bare Co(0001) surface, surface Co atom (bonded to 9 Co, and to C and Al of the adsorbate; 0.1 Å above the adsorbate-free surface's top heavy atom) beside intact adsorbed AlEt3, coverage 1.19 × 10¹⁴ cm⁻² by PBEsol ΔSCF on r²SCAN+rVV10 geometries (remark: its lab check passed, but had no case like this; partly dissociated, with a bond stretched by over 18%; at best metastable, as a reacted form is lower; about the mean of a spin-split line) -> XPS chemical shift of Co 2p3/2 from the substrate component -0.02 eV